Simulation summary

Task: estimate the DFT-HSE06 result for Cᵢ in α-trisilicon tetranitride in P31c (remark: a lower state may be missing; a charge may not be stable; the host's gap may be too narrow; this method missed its lab check).
Answer: transition level above valence band (0/-1) 3.10 eV, transition level below conduction band (0/-1) 3.03 eV, transition level above valence band (-1/-2) 3.12 eV and transition level below conduction band (-1/-2) 3.01 eV

Task: estimate the DFT-HSE06 result for oxygen interstitial defect in a-In-Zn-O, In/Zn = 1/3 (at a site where it rests at charge 0 as a peroxide ion, with O bonded to Zn at 1.94 Å, Zn at 2.08 Å, Zn at 2.15 Å, and O bonded to Zn at 1.99 Å, Zn at 2.14 Å, Zn at 2.29 Å) (remark: a learned potential made the glass; not checked against measurements, and a related check on crystals missed; one site in one model; includes a lasting rearrangement of the glass).
Answer: transition level above valence band (0/-2) 1.55 eV

Q: What does DFT-r2SCAN give for substitutional N at the O site in a-InGaZnO with In:Ga:Zn = 1:2:1 (at an O site originally bonded to Ga at 1.85 Å, Ga at 1.86 Å, In at 2.22 Å) (remark: a learned potential made the glass; not checked against measurements, and a related check on crystals missed; one site in one model; includes a lasting rearrangement of the glass)?
A: The transition level above valence band (+1/-1) is 0.91 eV.

Task: estimate the DFT-HSE06 result for N2 on Se's site in free-standing monolayer 2H-MoSe2 (remark: the same atoms are lower as another defect; such values missed their lab check).
Answer: transition level above valence band (+1/0) 0.37 eV, transition level below conduction band (+1/0) 1.60 eV, transition level relative to the vacuum level (+1/0) -5.35 eV, transition level above valence band (0/-1) 1.66 eV, transition level below conduction band (0/-1) 0.31 eV and transition level relative to the vacuum level (0/-1) -4.06 eV

Q: What does DFT-r2SCAN give for the (Zn_Ga–V_O) defect complex in InGaZnO₄ (indium gallium zinc oxide) in P2/m (with its cations ordered, on the O site with 2 Ga + 2 Zn neighbours at a mean 1.99 Å, net spin 1 μB at charge 0 and 0 μB at charge -1) (remark: one charge is never the lowest (negative U); one charge would lose its carrier to a band; this method missed its lab check)?
A: The transition level above valence band (0/-1) is 1.88 eV and the transition level below conduction band (0/-1) is -0.09 eV.

Task: estimate the r2SCAN+rVV10 with HSE06 band edges result for Pd_B in h-boron nitride in P6₃/mmc (remark: less sure for a partly filled d or f shell; the host's gap may be too narrow).
Answer: transition level above valence band (+1/0) 1.54 eV, transition level below conduction band (+1/0) 3.97 eV, transition level above valence band (0/-1) 3.01 eV, transition level below conduction band (0/-1) 2.51 eV, transition level above valence band (-1/-2) 4.41 eV and transition level below conduction band (-1/-2) 1.11 eV

Task: estimate the HISS result for Rh on Ge's site in diamond-cubic Ge in Fd-3m (net spin 0 μB at charge +1 and 1 μB at charge 0) (remark: this method missed its lab check).
Answer: transition level above valence band (+1/0) 0.35 eV and transition level below conduction band (+1/0) 0.71 eV

Task: estimate the DD-RSH-CAM result for W_Ti in cubic strontium titanium trioxide in Pm-3m (remark: spin-orbit coupling matters here, and is left out; less sure for a partly filled d or f shell; a charge may not be stable).
Answer: transition level above valence band (+2/+1) 3.86 eV, transition level below conduction band (+2/+1) 0.41 eV, transition level above valence band (+1/0) 3.93 eV and transition level below conduction band (+1/0) 0.34 eV

Task: estimate the DD-r2SCAN result for Ag on Si's site in α-quartz SiO2 in P3221 (in its lowest form at each charge) (remark: not checked against measurements).
Answer: transition level above valence band (-1/-2) 5.88 eV

Task: estimate the r2SCAN+rVV10+SOC result for Ti on W's site beside O on Se's site in free-standing monolayer 2H-WSe2 (remark: such values missed their lab check).
Answer: transition level above valence band (0/-1) 0.41 eV, transition level below conduction band (0/-1) 1.00 eV, transition level relative to the vacuum level (0/-1) -4.68 eV, transition level above valence band (-1/-2) 1.37 eV, transition level below conduction band (-1/-2) 0.04 eV and transition level relative to the vacuum level (-1/-2) -3.72 eV

Q: What does DFT-HSE06 give for Cu substitutional at the Mo site of freestanding single-layer 2H-MoS₂ (remark: such values missed their lab check)?
A: The transition level above valence band (-1/-2) is 2.46 eV, the transition level below conduction band (-1/-2) is -0.23 eV and the transition level relative to the vacuum level (-1/-2) is -3.92 eV.

Q: What does DFT-HSE06 give for La_Sn in rutile tin(IV) oxide in P4₂/mnm (remark: less sure for a partly filled d or f shell; a lower state may be missing; the host's gap may be too narrow; not checked against measurements)?
A: The transition level above valence band (0/-1) is 0.61 eV and the transition level below conduction band (0/-1) is 2.26 eV.

Task: estimate the G0W0@r2SCAN + r2SCAN relaxation energies result for S on O's site in ferroelectric LiNbO3 in R3c (remark: the host's gap is unsure; the carriers probably lie mostly on the host's atoms; not converged with the cell's size; not checked against measurements).
Answer: transition level above valence band (+2/0) 2.77 eV

Q: What does DFT-HSE06 give for Se-substitutional H in freestanding ML 1T-ZrSe₂ (remark: a shallow level, mostly set by the cell's size; depends on the cell's size; such values missed their lab check)?
A: The transition level above valence band (+1/0) is 1.02 eV, the transition level below conduction band (+1/0) is 0.19 eV and the transition level relative to the vacuum level (+1/0) is -5.16 eV.

Q: What does DFT-HSE06 give for Cr_Zr in HfZrO₄ (hafnium zirconate) in P-1 (an ordered alloy) (remark: less sure for a partly filled d or f shell; the host's gap may be too narrow; this method missed its lab check)?
A: The transition level above valence band (+2/+1) is 0.34 eV, the transition level below conduction band (+2/+1) is 5.11 eV, the transition level above valence band (+1/0) is 0.81 eV, the transition level below conduction band (+1/0) is 4.64 eV, the transition level above valence band (0/-1) is 1.50 eV and the transition level below conduction band (0/-1) is 3.94 eV.

Q: What does DFT-HSE06 give for La substitutional at the W site of freestanding single-layer 2H-WS₂ (remark: a charge is only barely stable; such values missed their lab check)?
A: The transition level above valence band (+1/0) is 0.03 eV, the transition level below conduction band (+1/0) is 2.34 eV and the transition level relative to the vacuum level (+1/0) is -6.09 eV.

Task: estimate the DFT-r2SCAN result for O interstitial in amorphous Ga₂O₃ (at a site where it rests at charge 0 as a peroxide ion, with O bonded to Ga at 1.97 Å, Ga at 1.98 Å, and O bonded to Ga at 1.94 Å, Ga at 1.95 Å) (remark: a learned potential made the glass; not checked against measurements, and a related check on crystals missed; one site in one model).
Answer: transition level above valence band (0/-2) 1.01 eV

Q: What does DFT-r2SCAN give for Tc on Si's site in 4H-SiC in P63mc (on the hexagonal site of Si, net spin 1 μB at charge 0 and 0 μB at charge -1) (remark: this method missed its lab check)?
A: The transition level above valence band (0/-1) is 2.04 eV and the transition level below conduction band (0/-1) is 0.57 eV.

Q: What does r2SCAN+rVV10 with HSE06 band edges give for C on In's site in In3AlAs4 in P-43m (an ordered alloy) (remark: spin-orbit coupling matters here, and is left out; this method missed its lab check)?
A: The transition level above valence band (+1/0) is 0.98 eV and the transition level below conduction band (+1/0) is 0.05 eV.

Q: What does DFT-HSE06 give for Ruᵢ in baddeleyite-type hafnium(IV) oxide (net spin 1 μB at charge -1 and 0 μB at charge -2) (remark: one charge is never the lowest (negative U))?
A: The transition level above valence band (-1/-2) is 4.75 eV and the transition level below conduction band (-1/-2) is 0.97 eV.

Q: What does r2SCAN with HSE06 band edges give for Ruᵢ in Al₇GaN₈ in Cm (an ordered alloy) (remark: a lower state may be missing; less sure for a partly filled d or f shell; an unsure finite-size correction; a charge may not be stable; the host's gap may be too narrow)?
A: The transition level above valence band (+2/+1) is 3.42 eV and the transition level below conduction band (+2/+1) is 1.81 eV.

Q: What does DD-r2SCAN give for Au_C in diamond (carbon) (in its lowest form at each charge) (remark: the spin is unsure)?
A: The transition level above valence band (0/-1) is 3.69 eV, the pressure coefficient of the transition level's height above the valence band (0/-1) is 4 meV/GPa and the pressure coefficient of the transition level's depth below the conduction band (0/-1) is 2 meV/GPa.

Task: estimate the DFT-HSE06 result for Si on O's site in Dy2O3 in Ia-3 (remark: the host's gap may be too narrow; 4f levels left out).
Answer: transition level above valence band (+4/+3) 3.19 eV, transition level below conduction band (+4/+3) 2.28 eV, transition level above valence band (0/-2) 4.82 eV and transition level below conduction band (0/-2) 0.65 eV

In the lab, GaN (wurtzite, P63mc) shows a defect level above the valence band of 0.19 eV (for Si, deep acceptor, N site).
Task: estimate the DD-r2SCAN result for Si_N in wurtzite gallium mononitride in P6₃mc (in its lowest form at each charge) (remark: not checked against measurements).
Answer: transition level above valence band (0/-1) 2.06 eV, pressure coefficient of the transition level's height above the valence band (0/-1) 8 meV/GPa and pressure coefficient of the transition level's depth below the conduction band (0/-1) 30 meV/GPa